Formula, Space group, Case, Method, Remark, ΔE_sub [eV]
Bi2Si3O9, P63/m, "Ag substituting for Bi, 1 in 4", r2SCAN, -, 5.63
Co3Al, Fm-3m, "Fe substituting for Co (next to 4 Al and 4 Co), 1 in 24", MACE-MPA-0 (machine-learned potential), -, 0.14
thortveitite (scandium disilicate), "C2/m, no. 12", "iridium on the silicon site (Ir_Si), 1 of 8 replaced", PBEsol, -, 8.82
magnesium boron nitride, "P4/mmm, no. 123", "lead on the boron site (Pb_B), 1 of 8 replaced", r2SCAN, -, 7.36
Al3Ga5N7P, "P3m1, no. 156", "germanium on the gallium site (Ge_Ga) (site 3 of 5), 1 of 15 replaced", r2SCAN, -, 2.82
Al3B2Ru4, "P4/mmm, no. 123", "germanium on the aluminum site (Ge_Al) (next to 2 Al, 4 B and 8 Ru), 1 of 12 replaced", r2SCAN+SOC, -, 2.55
Sr4YSe5, I4/m, "S substituting for Se (next to 4 Sr and 2 Y), 1 in 15", PBEsol, -, -0.24
CoBiAsO5, P-1, "Sn substituting for Bi, 1 in 4", PBEsol, -, -0.29
Cu3Au-type Pt3Ti, -, "silicon on the platinum site (Si_Pt), 1 of 24 replaced", rev-vdW-DF2, -, 1.71
ordered In0.4Al0.6P, "Cm, no. 8", "gallium on the aluminum site (Ga_Al) (site 2 of 3), 1 of 9 replaced", r2SCAN, -, 0.50
GeHf2O8Ti, "Cmmm, no. 65", "indium on the germanium site (In_Ge), 1 of 4 replaced", optPBE-vdW, doubtful: it includes the strain energy of another functional's geometry, 1.30
Al6Fe, "Cmcm, no. 63", "tin on the iron site (Sn_Fe), 1 of 4 replaced", PET-OMat-S (machine-learned potential), -, 3.74
Al5InSc6, "C2/m, no. 12", "gallium on the aluminum site (Ga_Al) (site 3 of 3), 1 of 10 replaced", r2SCAN, -, -0.27
Cu8Pt3, "C2/m, no. 12", "cobalt on the platinum site (Co_Pt) (next to 11 Cu and 1 Pt), 1 of 9 replaced", r2SCAN+rVV10, doubtful: it includes the strain energy of another functional's geometry, 0.91
monoclinic Ga2S3, Cc, "I substituting for S (site 2 of 3), 1 in 18", LDA, doubtful: it includes the strain energy of another functional's geometry, 1.53
Cu2HgSnTe4, "I-42m, no. 121", "molybdenum on the copper site (Mo_Cu), 1 of 8 replaced", optPBE-vdW, doubtful: it includes the strain energy of another functional's geometry, 2.02
Hf2S3Se5Sn2, "P3m1, no. 156", "arsenic on the selenium site (As_Se) (site 3 of 5), 1 of 15 replaced", HSE06+D3(BJ), doubtful: it includes the strain energy of another functional's geometry, 2.47
PSr, "P-62m, no. 189", "sulfur on the phosphorus site (S_P) (site 1 of 2), 1 of 18 replaced", HSE06, -, -0.32
Mg3Au2Ag2, C2/m, "Ca substituting for Mg (next to 2 Ag, 6 Au and 6 Mg), 1 in 12", PBEsol, -, 0.11
SrSiO3, Pm-3m, "Se substituting for O, 1 in 24", MS1, doubtful: it includes the strain energy of another functional's geometry, 6.61
BaH4I2O2, "C2/c, no. 15", "sulfur on the iodine site (S_I), 1 of 8 replaced", BEEF-vdW, doubtful: it includes the strain energy of another functional's geometry, 2.19
AuBa2Mg, "R3m, no. 160", "zinc on the magnesium site (Zn_Mg), 1 of 7 replaced", PBEsol, -, -0.24
GaNTi2 MAX phase, -, "tin on the titanium site (Sn_Ti), 1 of 16 replaced", PBEsol, -, 4.42
Cs2RbNbOF5, I4mm, "Ta substituting for Nb, 1 in 4", MS-PBEl, doubtful: it includes the strain energy of another functional's geometry, 0.32
CuMoTiZr, "F-43m, no. 216", "chromium on the titanium site (Cr_Ti), 1 of 8 replaced", r2SCAN, doubtful, 1.14
CuOSSc, "R-3m, no. 166", "chlorine on the oxygen site (Cl_O), 1 of 8 replaced", PBEsol, -, 4.41
NPtRhSr2, "P4/mmm, no. 123", "carbon on the nitrogen site (C_N), 1 of 6 replaced", MS-PBEl, doubtful: it includes the strain energy of another functional's geometry, 1.58
As5Ga6P, "Pm, no. 6", "zinc on the gallium site (Zn_Ga) (site 3 of 6), 1 of 12 replaced", WC, doubtful: it includes the strain energy of another functional's geometry, 0.65
Pt2Si3, "P63/mmc, no. 194", "sodium on the silicon site (Na_Si) (6-fold site), 1 of 18 replaced", PBEsol, -, 0.37
Ga3Pt4SnSr2, "P-4m2, no. 115", "germanium on the tin site (Ge_Sn), 1 of 4 replaced", MACE-MPA-0 (machine-learned potential), -, -0.12
Mo2Si5Ti4, "C2/c, no. 15", "germanium on the silicon site (Ge_Si) (next to 4 Mo, 3 Si and 3 Ti), 1 of 20 replaced", TM, doubtful: it includes the strain energy of another functional's geometry, 0.49
τ4-Al3FeSi2, "Pbcn, no. 60", "zinc on the silicon site (Zn_Si), 1 of 8 replaced", HSE06, -, 0.57